We ran r2SCAN on a Ga atom (bonded to 5 O; to 4 O without the defect; 2.36 Å from the defect) at an O vacancy holding two H (charge +2; as one H on metal and a hydroxyl; the missing O was bonded to 1 In, 1 Ga and 1 Zn; nearest metals Ga at 2.1 Å, Zn at 2.5 Å, In at 2.7 Å, Zn at 3.3 Å and Ga at 3.5 Å) in amorphous phase of In-Ga-Zn-O with 1:3:6 cation stoichiometry (remark: such values missed their lab check; a learned potential made the glass) and found that its NQCC C_Q for Ga-71 is 26.2 MHz and its asymmetry ηQ of the quadrupole coupling tensor is 0.26.